Compound & Space group & Functional & V/N [Å³/atom] \\
\hline
Bi$_3$Li$_4$SbSr$_4$ & I4mm, No. 107 & r²SCAN & 29.0 \\